Task: estimate the r2SCAN+SOC result for CHf₂N₂Ti in #139.
Answer: density of electronic states g(E) within roughly 0.2 eV on either side of the Fermi level 0.270 states/eV per atom

Task: estimate the r2SCAN result for a neutral Cd vacancy (site 4 of 6) in Cd3SSe2 in Cm (36-atom cell) (remark: doubtful: the moment doesn't fit the electron count, so bands are partly filled on this k-mesh).
Answer: net spin magnetic moment per cell 1.241 μB and maximum site-projected spin moment 0.201 μB

Q: What does PBEsol give for the (110) surface of zinc-blende GaP in F-43m (21.1 Å film)?
A: The VBM depth below vacuum is 5.29 eV.
Experimentally, it has an ionisation energy of 5.98 eV (single crystal, (110) face, 1x1 surface).

Task: estimate the r2SCAN+D3(BJ) result for a 2D sheet of Cl₆NaNb in #14 (1 monolayer).
Answer: CBM depth below vacuum 5.38 eV